Calculated properties

ScBO3 [P21/c], (30-1) surface
functional: r2SCAN
surface energy per unit area: 0.97 J/m2

(10-14)-oriented R-phase BiFeO3 surface
functional: r2SCAN+U
surface energy per unit area: 1.02 J/m2

(0 1 7)-oriented YbBe8As2P4 surface [Immm]
functional: r2SCAN
surface energy per unit area: 0.53 J/m2

(01-11)-oriented BaGe2 surface [P-3m1]
functional: r2SCAN
surface energy per unit area: 0.53 J/m2

(1 1 1)-oriented Na2MgZrS4 surface [P2/m]
functional: r2SCAN
surface energy per unit area: 0.41 J/m2

Sc3CoRu3In [R-3m], (11-20) surface
functional: r2SCAN
surface energy per unit area: 1.87 J/m2

Zr3Zn3N [Fd-3m], (111) surface
functional: r2SCAN
surface energy per unit area: 1.80 J/m2

(1 1 0)-oriented Co3Ga3O8 surface [P4332]
functional: r2SCAN
surface energy per unit area: 1.75 J/m2

Ca3MgZn6N6F2 [R3m], (11-20) surface
functional: r2SCAN
surface energy per unit area: 1.40 J/m2

(21-30)-oriented CaO surface [P63/mmc]
functional: r2SCAN
surface energy per unit area: 0.89 J/m2
experiment: CaO (Fm-3m): mean surface energy 1.31 J/m² (298 K, surface enthalpy)

(0 0 1)-oriented Pb2TiVO6 surface [Ima2]
functional: r2SCAN+U
surface energy per unit area: 0.56 J/m2

(0 0 1)-oriented perovskite CaTiO3 surface [Pnma]
functional: r2SCAN
surface energy per unit area: 1.13 J/m2